Calculated properties

Calculations on Eu2(CN2)Cl2 (C2/m, No. 12) (T/K = 600) with r2SCAN meta-GGA yield a lattice thermal conductivity within one 100 nm grain (a) of 1.7 W/(m K), a lattice thermal conductivity within one 100 nm grain (b) of 1.4 W/(m K) and a lattice thermal conductivity within one 100 nm grain (c) of 1.1 W/(m K).